Computed values

reaction Al(acac)I* → AlI* + acac* on Al-terminated Ni2Al3(10-11), acac: acetylacetonate by rev-vdW-DF2 -> Al-O separation at the saddle point for the dissociating bond 1.99 Å, modulus of the imaginary harmonic frequency of the transition structure on a rigid slab 59 1/cm, net adsorbate charge at the transition state from Bader analysis -2.27 e, ZPVE correction to the forward barrier height 0.00 eV